First-principles data

r²SCAN on r²SCAN+rVV10 geometries run on M-phase (P21/c) Hf0.5Zr0.5O2 (001) film with 8 layers of metal ions and vacuum on both sides, Hf and Zr planes interleaved one by one, at the film's relaxed in-plane lattice constants, as-cut reference areas, both faces bare (remark: not checked against measurements) finished: surface energy (mean of both faces) = 1.53 J m⁻², relative energy ΔE referenced to monoclinic P21/c bulk = 318.9 meV per cation, E_rel of the parent crystal (reference: bulk monoclinic P21/c) = 0.3 meV per cation, vacuum-level difference ΔE_vac between the two sides (absolute value) = 0.18 eV
PBEsol on r²SCAN+rVV10 geometries run on a free-standing (101) film of 12 cation layers cut from polar orthorhombic (Pca21) ZrO2, polar axis c, with 3 H2O taken up on each face and 1 × (H⁺ taken off on the positive face and H⁺ added on the negative face) per 37 Å² cell (remark: not checked against measurements) finished: surface energy (mean of both faces, relative to the crystal and free H2O at 0 K) = -0.20 J m⁻², ΔE vs. bulk m-phase (P21/c) and free H2O at 0 K = 14.7 meV per cation, E_rel of the parent crystal (reference: bulk monoclinic P21/c) = 52.3 meV per cation
r²SCAN+rVV10 run on a free-standing (111) film of 5 cation layers cut from polar orthorhombic (Pca21) HfO2, polar axis c, with 1 H2O taken up on each face and 1 × (H⁺ taken off on the positive face and H⁺ added on the negative face) per 45 Å² cell (remark: not checked against measurements) finished: surface energy (mean of both faces, relative to the crystal and free H2O at 0 K) = 1.01 J m⁻², ΔE vs. bulk m-phase (P21/c) and free H2O at 0 K = 329.0 meV per cation, E_rel of the parent crystal (reference: bulk monoclinic P21/c) = 44.8 meV per cation, reaction energy per cell of the bare film taking up H2O (negative when exothermic) = -4.201 eV
r²SCAN+rVV10 run on free-standing (100)-cut slab of Pbca TiO2 (brookite) containing 6 layers of metal atoms, orientation given for a 9.2 × 5.4 × 5.1 Å bulk cell, excess oxygen bound as peroxide, 1 O per 28 Å² cell on each surface (remark: not checked against measurements) finished: surface energy (mean of both faces, relative to the crystal and free O2 at 0 K) = 1.60 J m⁻², reaction energy per O added to the bare film as a peroxide from O2 (negative if favourable) = 0.391 eV, vacuum-level difference ΔE_vac between the two sides (absolute value) = 0.01 eV, ionisation energy change ΔIE from the bare film (bulk band-edge reference, two-face average) = 0.09 eV